Computed values

| Formula | Symmetry | Method | Result |
|---|---|---|---|
| Pa2SiSe | R-3m | r²SCAN | formation enthalpy -0.95 eV per atom |
| AuNiLa₂ | P2₁/m | r²SCAN | ρ_calc 8.69 g/cm^3; formation energy with respect to competing phases 28 meV atom⁻¹; E_coh 4.54 eV per atom; electronic density of states at the Fermi level N(EF) 0.79 per eV per atom |
| YBiTe3 | R-3m | r²SCAN | calculated energy gap 0.96 eV |
| Zr₂CaBa₂O₇ | Cc | r²SCAN | calculated direct band gap 3.76 eV |